First-principles data

formula  space group  case  method  remark  result
monoclinic NbAlO₄  C2/m, no. 12  -  r2SCAN, of the electrons alone, at long wavelengths  -  linear birefringence 0.120; refractive index 1.974
orthorhombic MoWO₄  Cmmm, no. 65  temperature: 300  r2SCAN+U  without scattering by spins  maximum directional κL at 300 K from the r2SCAN+U phonon Boltzmann transport equation 66.56 W/(m K); orientation-averaged κph at 300 K with all elements monoisotopic (Boltzmann transport, r2SCAN with a Hubbard U correction) 41.22 W/(m K); κL along a at 300 K (BTE, r2SCAN+U) 25.76 W/(m K); b-axis lattice thermal conductivity κl at T = 300 K from Boltzmann transport theory at the r²SCAN+U level 27.48 W/(m K); phonon thermal conductivity in the c direction at 300 K from the BTE with r2SCAN+U force constants 66.56 W/(m K)
monoclinic Ga₂GeO₅  C2/m, no. 12  -  HSE06  -  computed smallest valence-to-conduction band separation at the same k-point 4.65 eV
cubic ReNb₂Ta  Fm-3m, no. 225  -  r2SCAN  -  bulk modulus K 234 GPa
rhombohedral Bi₂CdCs₄  R-3m, no. 166  -  r2SCAN  -  heat of formation -0.5 eV atom⁻¹
Sr4Mn3O10  Cmce  -  r2SCAN+U  -  bulk modulus K 116 GPa
monoclinic SnZnCs₂Te₄  Cc, no. 9  -  Boltzmann equation in r2SCAN+rVV10  -  wave-like tunneling fraction of the lattice thermal conductivity at 300 K from the Boltzmann transport equation with r2SCAN 51.61 %; lattice thermal conductivity anisotropy ratio κ_max/κ_min at 300 K (BTE, r2SCAN) 1.51; r2SCAN BTE phonon thermal conductivity κph in the direction of poorest heat conduction at 300 K 0.19 W/(m K); average phonon broadening relative to mode frequency at 300 K from the BTE with the r2SCAN functional 7.31 %; average lattice thermal conductivity at 300 K (r2SCAN+rVV10) 0.25 W/(m K)
trigonal Hf₃GaInN₃SeCl  P-3, no. 147  wavelength: 633, thickness: 10  r2SCAN+rVV10  -  lowest of the three principal plasma energies 0.06 eV; middle principal plasma frequency normalised by the highest 1; transparency bandwidth above the lowest plasmon energy 0.00 eV; reflectance R at λ = 633 nm 69 %; localised surface plasmon Q factor (−ε1/ε2) for 633 nm light 0.00; lightness index L* 81